DFT results

[r2SCAN] alpha-Sr2VO4, (110)-oriented surface, outermost layer half a layer of O, subsurface Sr2VO2: surface energy = 0.96 J/m²
[r2SCAN] ruthenium aluminum germanide Ru5Al4Ge (space group P4/mmm), (101)-oriented surface, outermost layer RuAl, subsurface RuAl and RuGe: surface energy = 2.62 J/m²
[r2SCAN+rVV10] BaY2S4 (space group Pnma), (100) surface, ending in Ba over S: surface energy = 0.82 J/m²
[r2SCAN] intermetallic YNiIn (space group P-62m), (10-10)-oriented surface, outermost layer Y, subsurface Ni: surface energy = 1.49 J/m²
[r2SCAN] bismuth fluoride BiF3 (space group Pnma), (001)-oriented surface, outermost layer 2 F, subsurface F: surface energy = 0.45 J/m²
[r2SCAN] BaLa2ZnO5 (space group I4/mcm), (102) surface, ending in La over O: surface energy = 0.98 J/m²
[r2SCAN+rVV10] strontium copper antimonide SrCuSb (space group P6_3/mmc), (10-10)-oriented surface, outermost layer Cu (out of CuSb), subsurface Sb (out of CuSb) and 2 Sr: surface energy = 0.90 J/m²
[r2SCAN] intermetallic Ca5Pd2 (space group C2/c), (001)-oriented surface, outermost layer CaPd, subsurface Ca: surface energy = 0.74 J/m²
[r2SCAN] WC-type MoP, (0001)-oriented surface, outermost layer half a layer of P, subsurface Mo: surface energy = 2.55 J/m²
[r2SCAN] yttrium gold sulfide Y6AuS5 (space group C2/m), (131)-oriented surface, outermost layer Y6AuS5, subsurface Y6AuS5: surface energy = 0.78 J/m²
[r2SCAN] intermetallic Zr2Pt2GaBi (space group I-42d), (001)-oriented surface, outermost layer half a layer of Pt, subsurface Zr2GaBi: surface energy = 1.81 J/m²
[r2SCAN] InAsO4·H2O (space group P-1), (010)-oriented surface, outermost layer O, subsurface H: surface energy = 0.46 J/m²